U₂CoPtSn [Pmc2₁] was studied in DFT (PBEsol) (remark: doubtful: the cell and its end members may not have kept one structure), where its ΔE_mix vs. P4/mbm U₂Co₂Sn and P4/mbm U₂Pt₂Sn equals 13.70 meV atom⁻¹.

Within r2SCAN+SOC, U₄Co₃PtSn₂ [Amm2] (remark: doubtful: it includes the strain energy of another functional's geometry) is found to have a ΔE_mix vs. P4/mbm U₂Co₂Sn and P4/mbm U₂Pt₂Sn of 30.71 meV atom⁻¹.